Calculated properties

r²SCAN run on calcium strontium orthosilicate(001) surface (P2_1/c, No. 14) finished: surface energy = 0.88 J/m²
r²SCAN run on ThTcGaH2(102) surface (Cmcm, No. 63) finished: surface energy = 1.28 J/m²